Calculated properties

| Compound | System | Theory | Remark | Result |
|---|---|---|---|---|
| amorphous InGaZnO_x (In/Ga/Zn molar ratio 5/1/3) | Zn atom (bonded to 3 O and 1 H; to 4 O without the defect; 1.66 Å from the defect) at interstitial H (charge -1; as H on metal; nearest metals Zn at 1.6 Å, Zn at 1.7 Å, Zn at 2.9 Å, In at 2.9 Å and Ga at 3.0 Å) | HSE06 on r2SCAN geometries | such values missed their lab check; a learned potential made the glass; usually not the lowest form at this charge; the sign means little, as η is near 1 | quadrupole coupling C_Q of ⁶⁷Zn -17.5 MHz |
| all-amorphous La2O3-on-SiO2 stack | O atom (bonded to 2 Si at 1.63 to 1.68 Å and 1 La at 2.80 Å; 1.4 Å into the amorphous SiO2 from the interface) in a stack | r2SCAN ΔSCF on HSE06 geometries | atoms' shifts narrowly missed their lab check; one small model of the interface; includes this model's interface dipole | core-level O 1s binding-energy shift (relative to the mean line inside the amorphous La2O3) 3.06 eV |
| Si_Al in the Mo(110)/a-Al2O3/Mo(110) stack with 6.2 excess O per nm² | 2.9 Å from the electrode surface plane at interface 1, coordinated by 5 O, 8.9×10¹³ cm⁻² | PBEsol | one site in one model; includes another atom's leaving its site | number of Bader electrons that the electrode gains from the defect 0.36; Bader charge of the Si atom 3.23 e |
| gaseous VI4 | - | PBE0-D3(BJ) | - | V-I distance (centre to ligand) 2.485 Å; intrinsic atomic orbital charge on the central V 0.83 e; Bader charge on the central V 1.45 e |